DFT results

formula & space group & theory & density [g/cm³] & energy above competing phases [meV/atom] \\
\hline
GaIn$_2$MnO$_6$ & P-6m2, no. 187 & r²SCAN+U & 6.47 & 7 \\
La$_3$O$_6$Ti & P2$_1$/m, no. 11 & r²SCAN+U & 6.39 & 33 \\